CaGaSn in P63/mmc | r2SCAN | share of sunlight that a flat surface absorbs: 47 % | plasmonic quality −ε1/ε2 at 300 nm: 0.58 | reflectance at 300 nm: 55 % | transmittance of daylight through a film 10 nm thick: 14 % | contrast of the reflectance between polarisations at 300 nm: 26 points
PtLiSb in P6₃mc | r2SCAN | share of sunlight that a flat surface absorbs: 35 % | plasmonic quality −ε1/ε2 at 633 nm: 0.78 | reflectance at 633 nm: 62 % | transmittance of daylight through a film 10 nm thick: 42 % | contrast of the reflectance between polarisations at 633 nm: 19 points | mean ε2 of the transitions between bands from 800 to 2500 nm: 25.4
PdMg₄Ca in Cmcm | r2SCAN | share of sunlight that a flat surface absorbs: 16 % | plasmonic quality −ε1/ε2 at 532 nm: 2.12 | reflectance at 532 nm: 79 % | transmittance of daylight through a film 10 nm thick: 43 % | contrast of the reflectance between polarisations at 532 nm: 4 points
CuHf₄P in P4/mcc | r²SCAN+rVV10 | share of sunlight that a flat surface absorbs: 40 % | plasmonic quality −ε1/ε2 at 1064 nm: 0.34 | reflectance at 1064 nm: 68 % | transmittance of daylight through a film 10 nm thick: 24 % | contrast of the reflectance between polarisations at 1064 nm: 13 points
SrMg3Tl in I4mm | r2SCAN | share of sunlight that a flat surface absorbs: 32 % | plasmonic quality −ε1/ε2 at 300 nm: 1.35 | reflectance at 300 nm: 65 % | transmittance of daylight through a film 10 nm thick: 34 %
Lu₂SbCl₂ in P-3m1 | r²SCAN+rVV10 | share of sunlight that a flat surface absorbs: 64 % | plasmonic quality −ε1/ε2 at 633 nm: 0.00 | reflectance at 633 nm: 23 %
AlCu₂Li in Fm-3m | r2SCAN | share of sunlight that a flat surface absorbs: 20 % | plasmonic quality −ε1/ε2 at 633 nm: 3.22 | reflectance at 633 nm: 85 % | transmittance of daylight through a film 10 nm thick: 56 % | contrast of the reflectance between polarisations at 633 nm: 0 points | ratio of the second-greatest to the greatest of the three principal plasma energies: 1
Nb6PdPt in Pm-3 | r²SCAN+rVV10 | share of sunlight that a flat surface absorbs: 32 % | plasmonic quality −ε1/ε2 at 633 nm: 0.17 | reflectance at 633 nm: 65 % | transmittance of daylight through a film 10 nm thick: 11 % | contrast of the reflectance between polarisations at 633 nm: 0 points | mean ε2 of the transitions between bands from 800 to 2500 nm: 72.4